First-principles data

compound; case; functional; remark; log10 of the uptake selectivity for Co(0001) over SiO₂ (ratio of rates) at 150 °C; log10 of the uptake selectivity for Co(0001) over SiO₂ (ratio of rates) at 250 °C; log10 of the uptake selectivity for Co(0001) over SiO₂ (ratio of rates) at 350 °C
Co(0001) (clean) vs. a-SiO₂ (4.1 OH nm⁻²); "initial uptake of HfCl4 after the inhibitor acetylacetone (enol) (100 Pa; a layer with a one-molecule gap in each cell wherever it stays), precursor partial pressure 10 Pa"; transition-state theory on optB88-vdW//r2SCAN+rVV10 (no better than guessing on published processes); "r2SCAN+rVV10 missed its lab check on sticking probabilities; first steps on ideal surfaces, not a film's selectivity; one patch of a glass that a learned potential made; the slab has a lower form; this approach missed its lab check on selectivity; uptake on Co(0001) may be too high"; 0.0; 0.0; -0.7